First-principles data

Within r²SCAN+D4, CuAuAg7 (P312) (remark: doubtful: it includes the strain energy of another functional's geometry) is found to have an excess enthalpy over a mechanical mixture of P3̄1m Au₂Ag₇ and P3̄1m Cu₂Ag₇ of -7.299 meV/atom.